Computed values

Compound; Symmetry; System; lab value; Functional; Remark; Net magnetic moment [μB per atom]
Cl4Fr2I2Mn; I4/mmm, tetragonal; (001)-plane biaxial strain: +1%; -; r²SCAN+rVV10; -; 0.33
Hg2MnS2Se2Zn; P1, triclinic; +3% biaxial (001) strain at constant perpendicular cell length; -; HSE06 hybrid DFT; -; 0.00
Hf2CrN3; Immm; -; -; vdW-DF-C09; -; 0.38
Heusler Co2GeMn; -; +1.6% axial strain along [111] at fixed cross-section; unstrained Co2GeMn (Heusler, Fm-3m): saturation moment per atom 1.23 μB; LAK; -; 1.28
Al6Co4MoW; I4/mmm, tetragonal; -; -; r2SCAN meta-GGA; -; 0.17
1T-vanadium disulfide; -; -; -; PBEsol+SOC; -; 0.18
Co2In3Nb3; P-62m, hexagonal; -; -; HSE06 hybrid DFT; -; 0.31
CrW3Sb8; P422; -; -; DFT-LDA; not the ground state; 0.20
CmPt2; Fd-3m, cubic; -; -; r2SCAN meta-GGA; -; 2.35
In2MnHgF6; Fm-3m; -; -; DSH; -; 0.30
C5CrSi3Ti; P3m1, trigonal; -; -; HSE06 hybrid DFT; -; 0.20
MnPtS4; P-1, triclinic; -; -; r²SCAN+rVV10; -; 0.00